1. RbGeF₂Cl [P2₁/m]: HISS (remark: doubtful) mean electron effective mass 1.07 electron masses